First-principles data

crystal & case & method & remark & result \\
\hline
AlMe2(OiPr) adsorbed on bare GaN(10-10) & coverage 1.01 per nm², intact & rev-vdW-DF2//r2SCAN+rVV10 & not checked against measurements; counts from the monomer, though the vapour can be largely dimers; at best metastable, as a reacted form is lower in r2SCAN+rVV10 & binding energy to the surface (negative if bound) -3.10 eV \\
baddeleyite-type hafnia & ($\mathrm{Si_{Hf}}$–$\mathrm{W_{Hf}}$) defect complex, net spin 0 μB at charge +2 and 1 μB at charge +1 & HISS & such values missed their lab check & emission linewidth at 0 K for electron capture by the +2 charge state 0.58 eV \\